| formula | space group | system | theory | remark | result |
|---|---|---|---|---|---|
| CuNiSr2Sb2 | P-6m2 | +2.4% equibiaxial strain in (0001) | TASK | - | electronic density of states near the Fermi level (within about 0.2 eV) 0.627 states/eV per atom |
| MoP2 | C2/m | +3% equibiaxial strain in (001) | WC | - | electronic density of states near the Fermi level (within about 0.2 eV) 0.314 states/eV per atom; strain energy 27.69 meV atom⁻¹; direction-averaged in-plane stress σ_ip (positive for tension) 9.300 GPa |
| VTiN | P4/mmm | - | LDA | - | electronic density of states near the Fermi level (within about 0.2 eV) 0.781 states/eV per atom; mean Fermi velocity ⟨v_F⟩ 2.813 10⁵ m/s |
| Al5Co2Ru3 | P4/mmm | - | rSCAN | doubtful: the k-mesh, or the interpolation on it, may be too coarse | electronic density of states near the Fermi level (within about 0.2 eV) 0.585 states/eV per atom |